formula & space group & case & functional & remark & result & experiment \\
\hline
Hf2TiSnS8 & P3m1 & neutral S vacancy (site 4 of 8), 36-atom cell & r2SCAN+D3(BJ) & doubtful & theoretical largest energy gap near the Fermi level 0.938 eV & - \\
scheelite-type VYO$_4$ & - & - & MVS & - & theoretical largest energy gap near the Fermi level 3.144 eV; theoretical electronic gap between occupied and empty levels 3.144 eV & VYO4 (I41/amd): band gap = 3.5 eV \\